Calculated properties

1. W-Nb compound WNb$_2$ (space group P-1): r²SCAN calculated band gap E$_g$ 0.00 eV